Computed values

vdW-DF2 predicts that a (100) thin film of Ni2AgSn (t_film ≈ 9 Å, surface ∥ parent {0001}_hex, Bi replacing the outermost Sn) has a work function Φ of 4.5 eV. OFR2 predicts that cubic PdAu7 (Fm-3m) has a N(E) within ~0.4 eV of E_F of 0.299 states/eV per atom. HSE06 predicts that the tetragonal Sc5Sb4Te (001) surface (I4/m) (5.8 Å slab) has a N(E) within ~0.2 eV of E_F of 0.324 states/eV per atom. PBEsol gives the Ti_Sc defect (next to 3 In, 3 Sb and 2 Sc) in hexagonal Sc10In3Sb3 (P-62m) (on 1 of 20 sublattice sites) an a-axis length of 8.330 Å, a c-axis length of 5.943 Å, an average distance from the dopant site to its 8 nearest neighbors of 2.915 Å and a change in average atomic volume of -1.096 %. r2SCAN gives monoclinic Ta2CrFe2Ru (C2/m) a N(E) within ~0.4 eV of E_F of 0.909 states/eV per atom, a spin polarization P close to the Fermi level of 3.79 % and a largest single-site spin moment (m_max) of 2.554 Bohr magnetons. mBEEF predicts that the neutral V_Rh defect in rhombohedral Ca2RhAl3 (R-3m) (24 atoms per supercell, pure elements as reference) (remark: doubtful: it includes the strain energy of another functional's geometry) has an E_form of 2.4 eV. HSE06 predicts that the monoclinic La3NTeSe (010) surface (P21/m) (4.2 Å slab) (remark: doubtful: it includes the strain energy of another functional's geometry) has a surface energy of 0.7 J m-2. r²SCAN+SOC gives the rhombohedral Sc2SiTe (10-10) surface (R-3m) (3.4 Å slab) (remark: doubtful: it includes the strain energy of another functional's geometry) a surface energy of 1.3 J m-2. SCAN+rVV10 gives tetragonal PrTeCl (P4/nmm) a largest single-site spin moment (m_max) of 1.957 Bohr magnetons. HSE06 gives monoclinic Sc3Au2Al2Zn2 (Cm) (remark: doubtful: it includes the strain energy of another functional's geometry) a heat of formation of -0.6 eV/atom. PBEsol gives orthorhombic Sr2CaAu (Pnma) a N(E) within ~0.4 eV of E_F of 0.930 states/eV per atom, a G_H of 10.26 GPa, a VRH Young's modulus of 26.78 GPa, a Poisson's ratio from the Hill-averaged bulk and shear moduli of 0.305, a polycrystalline P-wave velocity of 2.790 km/s and a v_t (polycrystal) of 1.478 km/s. PBEsol gives the tetragonal Pu2Rh2In (100) surface (P4/mbm) (3.7 Å slab) a work function Φ of 3.2 eV.